DFT results

Ta₃SiO₆ (space group No. 166)
functional: HSE
calculated least direct gap: 1.48 eV

ThTeSe₂ (space group No. 11)
functional: HSE
calculated least direct gap: 1.11 eV
calculated band gap with spin-orbit coupling: 0.96 eV

RbSbTeO₆ (space group No. 74)
functional: HSE
calculated least direct gap: 3.16 eV

CuMg₅O₆ (space group No. 12)
functional: r²SCAN+U
calculated least direct gap: 1.99 eV